First-principles data

AlIn3N4 (C2/m) / PET-MAD-S 1.6+D3(BJ) (machine-learned potential) / mean atomic volume: 11 Å³/atom